[PET-OMAD-S (machine-learned potential)] HfTi3Si2Ge2 in Pm, -2.4% uniaxial strain along [100]: volume = 15.4 A^3/atom
[DFT-PBEsol] Pb2CGe in P3m1: bulk modulus B = 57 GPa
[PBE+D3(BJ)] iron niobium selenide FeNbSe4 in Cm, -0.5% biaxial strain in the (100) plane: DOS at EF = 0.325 states/eV per atom, E_strained − E_unstrained = 0.529 meV/atom, average in-plane stress (tensile positive) = -0.856 GPa
[DFT-PBEsol] SrMnIn2 intermetallic in P4/nmm, on the lattice of SrMnBi2: magnetic moment = 0.00 μ_B/atom
[DFT-PBEsol] ordered MnTe0.5Se0.5 in P3m1, spins alternating (11-20) planes: volume = 25.6 A^3/atom
[PET-OMat-S (machine-learned potential)] ordered BeTe0.25Se0.75 in P-43m: volume = 18.7 A^3/atom
[DFT-PBEsol] ordered In0.5Al0.5N in P3m1: calculated smallest direct gap = 0.649 eV; vs measured: In0.5Al0.5N (alloy, wurtzite, P63mc): optical gap 2.56 eV (film, sputtered on sapphire, degenerate n-type 10^20-10^21 cm-3, Burstein-Moss shifted)
[PET-OMat-S (machine-learned potential)] platinum palladium nickel germanide PtPd2NiGe4 in Pm, +1% biaxial strain in the (001) plane: volume = 16.1 A^3/atom